Computed values

| crystal | case | theory | remark | result |
|---|---|---|---|---|
| Mo–ligand bond cleavage in Mo((CH3)3CN)(N(CH3)2)* yielding Mo(N(CH3)2)* + (CH3)3CN* on Mo(321) | - | harmonic transition-state theory on optB88-vdW//rev-vdW-DF2 | the same calculation in rev-vdW-DF2 missed its lab check on barriers; a ligand is bound by another atom than usual | log10 of the rate constant of the forward reaction in s⁻¹ at 200 °C 7.0; log10 of the rate constant of the forward reaction in s⁻¹ at 300 °C 8.1; log10 of the rate constant of the forward reaction in s⁻¹ at 400 °C 8.8 |
| the reaction RhCp(CO)2* → RhCp(CO)* + CO* on Rh(111) precovered with 5.1 O per nm² | 1.57 nm² cell | harmonic transition-state theory on r2SCAN+rVV10//rev-vdW-DF2 | the same calculation in rev-vdW-DF2 missed its lab check on clean surfaces' barriers; the saddle has no imaginary mode on a rigid slab; the slab's lower magnetic state isn't used; may be too fast, as any rise to the separated fragments isn't counted | log10 of the rate constant of the forward reaction in s⁻¹ at 200 °C 12.2; log10 of the rate constant of the forward reaction in s⁻¹ at 300 °C 12.3; log10 of the rate constant of the forward reaction in s⁻¹ at 400 °C 12.3; decadic logarithm of the reactive sticking coefficient at 300 °C in the absence of blocking by the layer 0.0 |
| reaction N(CH3)3* + O* → CH3N(CH2)CH3* + OH* on the Ru(0001) surface | - | harmonic transition-state theory on RPBE//rev-vdW-DF2 | - | 200 °C forward rate constant per site at unit coverages, log10(k/s⁻¹) -4.0; 300 °C forward rate constant per site at unit coverages, log10(k/s⁻¹) -1.1; 400 °C forward rate constant per site at unit coverages, log10(k/s⁻¹) 0.9; common logarithm of the rate constant of the back reaction in s⁻¹ per site, at 300 °C and unit coverages 2.9 |
| reaction Ir(CH2CHCH2)3* + O* → Ir(CH2CHCH2)2(CH2CHCH)* + OH* on the Ir(211) surface | - | harmonic transition-state theory on optB88-vdW//rev-vdW-DF2 | the same calculation in rev-vdW-DF2 missed its lab check on barriers | 200 °C forward rate constant per site at unit coverages, log10(k/s⁻¹) -7.1; 300 °C forward rate constant per site at unit coverages, log10(k/s⁻¹) -3.7; 400 °C forward rate constant per site at unit coverages, log10(k/s⁻¹) -1.4; common logarithm of the rate constant of the back reaction in s⁻¹ per site, at 300 °C and unit coverages -8.4 |